DFT results

With DFT (r2SCAN), we obtain for intermetallic ZnInGa5 in P4/mmm, #123 a shear modulus of 8.6 GPa, a Young's modulus of 24.6 GPa, a Poisson ratio of 0.42, a density of 6.48 g/cm³, a hydrostatic bulk modulus of 53.3 GPa and a universal anisotropy index of 1.6.

With DFT (r2SCAN), we obtain for magnesium manganese nitride (Mg3MnN4) in Pmn2_1, #31 a shear modulus of 53.2 GPa, a Young's modulus of 141 GPa, a Poisson ratio of 0.32, a density of 3.19 g/cm³, a hydrostatic bulk modulus of 133 GPa and a universal anisotropy index of 0.08.

With DFT (r2SCAN), we obtain for Sc4RuZn3 in P4/mmm a shear modulus of 54.2 GPa, a Young's modulus of 136 GPa, a Poisson ratio of 0.26, a density of 5.51 g/cm³, a hydrostatic bulk modulus of 94.3 GPa and a universal anisotropy index of 0.41.

Calculations on zirconium iron palladium arsenide (Zr3Fe2Pd2As4) in Pm, #6 with DFT (r2SCAN) yield a shear modulus of 60.4 GPa, a Young's modulus of 156 GPa, a Poisson ratio of 0.29, a density of 7.70 g/cm³, a hydrostatic bulk modulus of 121 GPa and a universal anisotropy index of 0.22.

With DFT (r2SCAN), we obtain for intermetallic LaCu2Ga5 in Immm, #71 a shear modulus of 49.1 GPa, a Young's modulus of 124 GPa, a Poisson ratio of 0.27, a density of 7.30 g/cm³, a hydrostatic bulk modulus of 87.3 GPa and a universal anisotropy index of 0.23.

Calculations on V4CAs2 in Pbam, #55 with DFT (r2SCAN) yield a shear modulus of 107 GPa, a Young's modulus of 260 GPa, a Poisson ratio of 0.22, a density of 6.65 g/cm³, a hydrostatic bulk modulus of 150 GPa and a universal anisotropy index of 0.33.

Calculations on barium strontium indium oxide (BaSr2In6O12) in P-6, #174 with DFT (r2SCAN) yield a shear modulus of 64.6 GPa, a Young's modulus of 168 GPa, a Poisson ratio of 0.30, a density of 6.91 g/cm³, a hydrostatic bulk modulus of 142 GPa and a universal anisotropy index of 0.11.

With DFT (r2SCAN), we obtain for intermetallic LaYAu in P4/nmm, #129 a shear modulus of 16.7 GPa, a Young's modulus of 45.7 GPa, a Poisson ratio of 0.37, a density of 7.90 g/cm³, a hydrostatic bulk modulus of 55.1 GPa and a universal anisotropy index of 1.4.

Calculations on intermetallic Sc2Mg2Pd3 in R-3m, #166 with DFT (r2SCAN) yield a shear modulus of 33.2 GPa, a Young's modulus of 88.3 GPa, a Poisson ratio of 0.33, a density of 5.80 g/cm³, a hydrostatic bulk modulus of 86.8 GPa and a universal anisotropy index of 0.63.

With DFT (r2SCAN), we obtain for intermetallic Ta3W2Pd in P4/mmm, #123 a shear modulus of 63.0 GPa, a Young's modulus of 174 GPa, a Poisson ratio of 0.38, a density of 16.8 g/cm³, a hydrostatic bulk modulus of 237 GPa and a universal anisotropy index of 0.35.

With r2SCAN+U, we obtain for calcium magnesium cobalt oxide (CaMg30CoO32) in P4/mmm, #123 a shear modulus of 128 GPa, a Young's modulus of 306 GPa, a Poisson ratio of 0.19, a density of 3.67 g/cm³, a hydrostatic bulk modulus of 165 GPa and a universal anisotropy index of 0.15.

Calculations on Sc6CoRu in I4/mmm with DFT (r2SCAN) yield a shear modulus of 38.7 GPa, a Young's modulus of 98.8 GPa, a Poisson ratio of 0.28, a density of 4.30 g/cm³, a hydrostatic bulk modulus of 72.7 GPa and a universal anisotropy index of 0.49.

Calculations on calcium zinc aluminum germanide (Ca2Zn3AlGe4) in P-4m2, #115 with DFT (r2SCAN) yield a shear modulus of 27.1 GPa, a Young's modulus of 71.8 GPa, a Poisson ratio of 0.32, a density of 5.05 g/cm³, a hydrostatic bulk modulus of 67.6 GPa and a universal anisotropy index of 2.3.

With r2SCAN+U, we obtain for CoV3(PO4)4 in P1, #1 a shear modulus of 51.8 GPa, a Young's modulus of 118 GPa, a Poisson ratio of 0.14, a density of 3.60 g/cm³, a hydrostatic bulk modulus of 55.0 GPa and a universal anisotropy index of 0.32.

With r2SCAN+rVV10, we obtain for C12H6F2N2O4Zn in Fdd2, #43 a shear modulus of 8.0 GPa, a Young's modulus of 21.0 GPa, a Poisson ratio of 0.32, a density of 2.01 g/cm³, a hydrostatic bulk modulus of 16.7 GPa and a universal anisotropy index of 4.5.

Calculations on C11H16ClNO2 in P-1 with r2SCAN+rVV10 yield a shear modulus of 3.9 GPa, a Young's modulus of 10.8 GPa, a Poisson ratio of 0.38, a density of 1.39 g/cm³, a hydrostatic bulk modulus of 14.8 GPa and a universal anisotropy index of 3.7.